- O vacancy close to the o-Hf0.5Zr0.5O2(100)/a-Al2O3 heterointerface, 3.3 Å into the orthorhombic Hf0.5Zr0.5O2 from interface 1, at a site bonded to 1 Hf + 2 Zr: hybrid DFT (HSE06) (remark: one site in one model; this method missed its lab check) vertical charge transition level (+2 → +1, at the charge-+2 geometry) above the valence band edge of orthorhombic Hf0.5Zr0.5O2 4.93 eV, reorganisation energy released in charge state +1 after vertical charge transition from +2 1.10 eV, vertical charge transition level (+1 → +2, at the charge-+1 geometry) above the valence band edge of orthorhombic Hf0.5Zr0.5O2 2.65 eV, reorganisation energy released in charge state +2 after vertical charge transition from +1 1.18 eV, mass-weighted displacement ΔQ between charge states +2 and +1 4.0 amu^½ Å